Relaxed structures from a DFT study of these cases:
- interstitial B in TiSi (Pnma)
- interstitial B next to a vacancy of Ti in TiSi (Pnma)
- B on Si's site in TiSi (Pnma)
- the rearranged defect that replaces one Ti with B in TiSi (Pnma)

They can include metastable forms and reference structures, such as a clean host or a free molecule. Learned potentials proposed many of the starting structures, and made any amorphous part.

A periodic cell (BSi95Ti96), relaxed in r2SCAN:
192
Lattice="0 -10.8938 9.9812 0 10.8938 9.9812 -13.0156 0 -9.9812" pbc="T T T"
Si -12.705 -2.702 -6.762
Ti -10.871 -0.82 -6.821
Si -12.751 0.908 -6.765
B -9.516 0.908 -5.609
Ti -11.882 0.908 -4.364
Ti -11.852 -2.686 -4.347
Si -10.02 -0.806 -4.341
Si -10.02 2.622 -4.341
Ti -11.852 4.502 -4.347
Si -6.793 -0.902 -3.233
Ti -8.627 -2.689 -3.148
Ti -8.605 0.908 -3.147
Ti -10.903 -4.533 -1.857
Ti -10.894 -0.898 -1.886
Ti -4.398 -0.908 -1.858
Ti -10.894 2.714 -1.886
Ti -10.903 6.348 -1.857
Si -12.725 -6.35 -1.775
Si -12.724 -2.715 -1.774
Si -6.227 -2.718 -1.778
Si -12.729 0.908 -1.775
Si -6.219 0.908 -1.777
Si -12.724 4.53 -1.774
Si -12.725 8.166 -1.775
Si -9.476 -6.356 -0.718
Si -9.476 -2.719 -0.728
Si -9.473 0.908 -0.728
Si -2.967 0.908 -0.723
Si -9.476 4.535 -0.728
Ti -7.654 -4.537 -0.64
Ti -7.651 -0.905 -0.644
Ti -7.651 2.72 -0.644
Ti -11.87 -9.986 0.647
Ti -11.866 -6.359 0.639
Ti -11.869 -2.725 0.64
Ti -5.367 -2.727 0.639
Ti -11.87 0.908 0.638
Ti -5.363 0.908 0.64
Ti -11.869 4.541 0.64
Ti -5.367 4.542 0.639
Ti -11.866 8.175 0.639
Si -10.043 -8.177 0.735
Si -10.046 -4.541 0.721
Si -10.048 -0.907 0.714
Si -3.541 -0.91 0.721
Si -10.048 2.723 0.714
Si -3.541 2.725 0.721
Si -10.046 6.356 0.721
Si -6.799 -4.55 1.778
Si -6.796 -0.91 1.772
Si -0.282 -0.907 1.773
Si -6.796 2.725 1.772
Si -6.799 6.365 1.778
Ti -8.623 -6.368 1.86
Ti -8.618 -2.726 1.853
Ti -2.106 -2.723 1.856
Ti -8.619 0.908 1.853
Ti -2.112 0.908 1.853
Ti -8.618 4.541 1.853
Ti -8.623 8.183 1.86
Ti -10.9 -4.551 3.135
Ti -4.408 -4.55 3.137
Ti -10.903 -0.91 3.134
Ti -4.404 -0.91 3.134
Ti -10.903 2.726 3.134
Ti -4.404 2.726 3.134
Ti -10.9 6.366 3.135
Ti -4.408 6.365 3.137
Ti -10.871 -8.258 3.16
Si -12.705 -6.376 3.219
Si -6.244 -6.381 3.228
Si -12.724 -2.729 3.217
Si -6.228 -2.73 3.217
Si -12.725 0.908 3.216
Si -6.226 0.908 3.216
Si -12.724 4.545 3.217
Si -6.228 4.546 3.217
Si -6.244 8.197 3.228
Ti -7.713 -8.264 4.34
Si -9.481 -6.388 4.27
Si -2.962 -6.352 4.269
Ti -7.661 -4.554 4.349
Ti -1.139 -4.528 4.349
Si -9.476 -2.732 4.271
Si -2.974 -2.726 4.266
Si -9.476 0.908 4.271
Si -2.976 0.908 4.268
Si -9.476 4.547 4.271
Si -2.974 4.542 4.266
Ti -7.661 6.37 4.349
Si -9.481 8.203 4.27
Ti -7.713 10.08 4.34
Ti -7.656 -0.91 4.35
Ti -1.153 -0.909 4.351
Ti -7.656 2.726 4.35
Ti -1.153 2.725 4.351
Ti -5.354 -9.986 5.63
Ti -5.359 -6.358 5.63
Ti -11.865 -2.732 5.632
Ti -5.368 -2.729 5.631
Ti -11.868 0.908 5.632
Ti -5.369 0.908 5.631
Ti -11.865 4.548 5.632
Ti -5.368 4.545 5.631
Ti -5.359 8.174 5.63
Si -3.533 -8.169 5.712
Si -10.046 -4.559 5.71
Si -3.54 -4.54 5.713
Si -10.047 -0.911 5.714
Si -3.547 -0.91 5.712
Si -10.047 2.727 5.714
Si -3.547 2.725 5.712
Si -10.046 6.374 5.71
Si -3.54 6.355 5.713
Si -6.793 -8.177 6.748
Ti -8.627 -6.39 6.833
Ti -2.102 -6.349 6.846
Si -6.804 -4.55 6.762
Si -0.276 -4.527 6.76
Ti -8.621 -2.731 6.847
Ti -2.109 -2.722 6.845
Si -6.798 -0.91 6.765
Si -0.292 -0.901 6.762
Ti -2.118 0.908 6.846
Si -6.798 2.726 6.765
Si -0.292 2.717 6.762
Ti -8.621 4.546 6.847
Ti -2.109 4.537 6.845
Si -0.276 6.342 6.76
Si -6.804 6.365 6.762
Ti -2.102 8.165 6.846
Ti -8.621 0.908 6.852
Ti -4.398 -8.17 8.124
Ti -4.403 -4.542 8.125
Ti -10.903 -0.904 8.132
Ti -4.402 -0.909 8.127
Ti -10.903 2.72 8.132
Ti -4.402 2.724 8.127
Ti -4.403 6.358 8.125
Si -6.227 -6.361 8.203
Si -6.226 -2.727 8.207
Si -12.728 0.908 8.21
Si -6.225 0.908 8.209
Si -6.226 4.543 8.207
Ti -1.144 -8.169 9.341
Si -2.967 -6.353 9.259
Ti -7.654 -4.542 9.341
Ti -1.141 -4.536 9.342
Si -9.476 -2.722 9.263
Si -2.97 -2.724 9.259
Ti -7.653 -0.909 9.341
Ti -1.146 -0.908 9.342
Si -9.468 0.908 9.279
Si -2.97 0.908 9.26
Ti -7.653 2.725 9.341
Ti -1.146 2.723 9.342
Si -2.97 4.54 9.259
Ti -1.141 6.352 9.342
Si -2.967 8.168 9.259
Ti -1.144 9.984 9.341
Ti -5.369 -2.717 10.626
Ti -5.363 0.908 10.621
Ti -5.369 4.532 10.626
Si -3.542 -4.538 10.705
Si -10.043 -0.901 10.716
Si -3.54 -0.908 10.704
Si -3.54 2.724 10.704
Si -3.542 6.353 10.705
Si -0.282 -8.171 11.754
Ti -2.106 -6.355 11.838
Si -0.279 -4.547 11.759
Ti -2.104 -2.726 11.836
Si -6.812 -0.89 11.756
Si -0.282 -0.91 11.755
Ti -2.106 0.908 11.835
Si -6.812 2.706 11.756
Si -0.282 2.725 11.755
Ti -2.104 4.542 11.836
Si -0.279 6.363 11.759
Ti -8.674 0.908 11.961
Ti -4.398 -0.911 13.117
Ti -4.398 2.727 13.117
Si -6.208 0.908 13.203
Si -2.962 -2.726 14.25
Si -2.962 0.908 14.249
Ti -1.139 -4.551 14.33
Ti -1.14 -0.91 14.331
Ti -1.14 2.725 14.331
Si -3.533 -0.909 15.693
Si -0.28 -0.911 16.746
Si -0.28 2.726 16.746
Ti -2.104 0.908 16.826

A periodic cell (BSi96Ti95), relaxed in r2SCAN:
192
Lattice="0 -10.8938 9.9812 0 10.8938 9.9812 -13.0156 0 -9.9812" pbc="T T T"
Si -12.704 -2.705 -6.761
Ti -10.877 -0.825 -6.794
Si -12.762 0.908 -6.753
B -9.628 0.908 -5.352
Ti -11.865 -2.708 -4.342
Si -10.052 -0.857 -4.275
Ti -11.886 0.908 -4.334
Si -10.052 2.672 -4.275
Ti -11.865 4.524 -4.342
Si -6.81 -0.9 -3.239
Ti -8.628 -2.706 -3.141
Ti -8.636 0.908 -3.122
Ti -10.907 -4.529 -1.858
Ti -10.913 -0.902 -1.855
Ti -4.401 -0.904 -1.862
Ti -10.913 2.718 -1.855
Ti -10.907 6.344 -1.858
Si -12.72 -6.355 -1.767
Si -12.735 -2.722 -1.769
Si -6.229 -2.715 -1.783
Si -12.741 0.908 -1.763
Si -6.225 0.908 -1.784
Si -12.735 4.538 -1.769
Si -12.72 8.17 -1.767
Si -9.493 -6.355 -0.713
Si -9.477 -2.717 -0.725
Si -9.482 0.908 -0.712
Si -2.965 0.908 -0.726
Si -9.477 4.533 -0.725
Ti -7.657 -4.541 -0.641
Ti -7.654 -0.904 -0.643
Ti -7.654 2.719 -0.643
Ti -11.837 -6.384 0.647
Ti -11.873 -2.723 0.641
Ti -5.361 -2.716 0.635
Ti -11.872 0.908 0.647
Ti -5.362 0.908 0.634
Ti -11.873 4.538 0.641
Ti -5.361 4.532 0.635
Ti -11.837 8.2 0.647
Ti -11.852 -9.986 0.652
Si -10.057 -4.531 0.716
Si -10.049 -0.909 0.726
Si -3.537 -0.906 0.72
Si -10.049 2.724 0.726
Si -3.537 2.721 0.72
Si -10.057 6.347 0.716
Si -9.922 -8.217 0.784
Ti -8.609 -6.303 1.846
Si -6.778 -4.534 1.773
Si -6.794 -0.907 1.771
Si -0.272 -0.904 1.778
Si -6.794 2.723 1.771
Si -6.778 6.349 1.773
Ti -8.609 8.119 1.846
Ti -8.614 -2.727 1.853
Ti -2.103 -2.719 1.857
Ti -8.617 0.908 1.855
Ti -2.106 0.908 1.853
Ti -8.614 4.543 1.853
Si -9.002 -9.986 2.71
Ti -4.407 -4.55 3.136
Ti -10.901 -4.546 3.136
Ti -10.907 -0.911 3.139
Ti -4.398 -0.908 3.133
Ti -10.907 2.727 3.139
Ti -4.398 2.724 3.133
Ti -10.901 6.362 3.136
Ti -4.407 6.366 3.136
Ti -10.877 -8.253 3.187
Si -12.704 -6.373 3.22
Si -6.258 -6.392 3.201
Si -12.726 -2.731 3.217
Si -6.222 -2.726 3.217
Si -12.729 0.908 3.221
Si -6.222 0.908 3.216
Si -12.726 4.547 3.217
Si -6.222 4.542 3.217
Si -6.258 8.208 3.201
Ti -7.748 -8.269 4.324
Si -9.482 -6.379 4.267
Si -2.966 -6.358 4.265
Ti -7.658 -4.556 4.342
Ti -1.14 -4.531 4.349
Si -9.474 -2.729 4.272
Si -2.972 -2.729 4.266
Ti -7.654 -0.909 4.349
Si -9.476 0.908 4.269
Si -2.969 0.908 4.27
Ti -7.654 2.725 4.349
Si -9.474 4.545 4.272
Si -2.972 4.545 4.266
Ti -7.658 6.372 4.342
Si -9.482 8.194 4.267
Ti -7.748 10.085 4.324
Ti -1.149 -0.915 4.36
Ti -1.149 2.73 4.36
Ti -5.374 -9.986 5.605
Ti -5.369 -6.364 5.614
Ti -11.866 -2.726 5.634
Ti -5.361 -2.731 5.627
Ti -11.867 0.908 5.633
Ti -5.361 0.908 5.629
Ti -11.866 4.542 5.634
Ti -5.361 4.547 5.627
Ti -5.369 8.18 5.614
Si -3.542 -8.174 5.708
Si -10.045 -4.55 5.711
Si -3.541 -4.547 5.711
Si -10.046 -0.91 5.717
Si -3.542 -0.911 5.711
Si -10.046 2.726 5.717
Si -3.542 2.727 5.711
Si -10.045 6.366 5.711
Si -3.541 6.362 5.711
Si -6.81 -8.178 6.742
Ti -8.628 -6.372 6.84
Ti -2.104 -6.359 6.844
Si -6.8 -4.548 6.756
Si -0.282 -4.538 6.765
Ti -2.112 -2.729 6.845
Si -6.79 -0.91 6.758
Si -0.297 -0.908 6.774
Ti -8.618 0.908 6.842
Ti -2.118 0.908 6.85
Si -6.79 2.726 6.758
Si -0.297 2.724 6.774
Ti -2.112 4.545 6.845
Si -6.8 6.364 6.756
Si -0.282 6.354 6.765
Ti -2.104 8.175 6.844
Ti -8.617 -2.727 6.85
Ti -8.617 4.543 6.85
Ti -4.401 -8.174 8.119
Ti -4.4 -4.551 8.123
Ti -10.902 -0.9 8.135
Ti -4.4 -0.91 8.125
Ti -10.902 2.716 8.135
Ti -4.4 2.726 8.125
Ti -4.4 6.367 8.123
Si -6.229 -6.363 8.198
Si -6.215 -2.735 8.201
Si -12.717 0.908 8.217
Si -6.225 0.908 8.214
Si -6.215 4.551 8.201
Ti -1.134 -8.176 9.347
Si -2.964 -6.361 9.258
Ti -7.657 -4.537 9.34
Ti -1.144 -4.544 9.344
Si -9.493 -2.723 9.268
Si -2.971 -2.729 9.26
Ti -7.648 -0.942 9.308
Ti -1.152 -0.91 9.348
Si -9.438 0.908 9.264
Si -2.973 0.908 9.265
Ti -1.152 2.726 9.348
Ti -7.648 2.757 9.308
Si -2.971 4.544 9.26
Ti -1.144 6.359 9.344
Si -2.964 8.177 9.258
Ti -1.134 9.992 9.347
Ti -5.36 -2.729 10.626
Ti -5.351 0.908 10.621
Ti -5.36 4.545 10.626
Si -3.539 -4.544 10.704
Si -3.544 -0.912 10.707
Si -3.544 2.728 10.707
Si -3.539 6.359 10.704
Si -9.922 -0.861 10.766
Si -6.877 -0.872 11.726
Si -6.877 2.687 11.726
Si -0.272 -8.174 11.76
Ti -2.103 -6.359 11.838
Si -0.273 -4.554 11.754
Ti -2.104 -2.729 11.835
Si -0.286 -0.91 11.761
Ti -2.11 0.908 11.834
Si -0.286 2.725 11.761
Ti -2.104 4.545 11.835
Si -0.273 6.37 11.754
Ti -4.408 -0.907 13.114
Ti -4.408 2.723 13.114
Si -6.229 0.908 13.175
Si -2.966 -2.72 14.246
Si -2.963 0.908 14.244
Ti -1.14 -4.547 14.33
Ti -1.141 -0.911 14.336
Ti -1.141 2.726 14.336
Si -3.542 -0.904 15.689
Si -0.277 -0.907 16.751
Ti -2.104 0.908 16.826
Si -0.277 2.723 16.751
